compound & symmetry & system & method & remark & result \\
\hline
CoAgCu & Imm2 & at 3 GPa & PET-OMat-S (machine-learned potential) & - & V/N 13 Å³/atom \\
ScSbO3 & R3m & - & MACE-MPA-0 (machine-learned potential) & - & formation energy from the elements -2.6 eV atom⁻¹ \\
CaMgTi2O6 & Imm2 & - & rSCAN & - & CBM effective mass 0.96 m_0 \\
ZrSnSSe3 & - & 2D slab & HSEsol & doubtful: the step to a band edge, which was taken from another method's bands, may not hold here & ionization potential 6.3 eV \\
BaLa2TiO6 & R32 & at 8 GPa & PET-MAD-S 1.6+D3(BJ) (machine-learned potential) & - & V/N 16 Å³/atom \\
TaRuCo2 & P4/mmm & +5.4% shear strain between [110] and [001] & MACE-MPA-0 (machine-learned potential) & - & total energy per atom referenced to zero strain 18.11 meV/atom; σ_shear 8.145 GPa \\
Ga2TeSe & - & sheet, +2% uniaxial strain along a shortest lattice vector, other dimensions held & PET-OMat-S (machine-learned potential) & - & total energy per atom referenced to zero strain 2.610 meV/atom; in-plane uniaxial stress (+ tensile, − compressive) 1.179 N/m \\
LiRhAl2 & Fm-3m & - & optB86b-vdW & - & stiffness matrix element C44 100.2 GPa; Voigt-Reuss-Hill Poisson ratio ν_VRH 0.289; polycrystalline P-wave velocity 6.389 km/s; vt (polycrystal) 3.478 km/s; Debye temperature from elastic constants 483.8 K \\
K2Cr2Al2O7 & P-3m1 & - & r2SCAN meta-GGA & - & magnetization M 0.0 Bohr magnetons per atom \\
Ca4Cr6MoO16 & Fmm2 & - & r2SCAN meta-GGA & - & magnetization M 0.0 Bohr magnetons per atom \\
CuPt-ordered In0.5Ga0.5Sb & - & +2% uniaxial strain along [11-20], other dimensions held & r2SCAN meta-GGA & doubtful: it includes the strain energy of another functional's geometry & total energy per atom referenced to zero strain 0.364 meV/atom \\
GST & Cm & +3.6% biaxial strain in the (100) plane, other dimensions held & r2SCAN meta-GGA & - & total energy per atom referenced to zero strain 19.36 meV/atom; direction-averaged in-plane stress σip (positive for tension) 2.385 GPa \\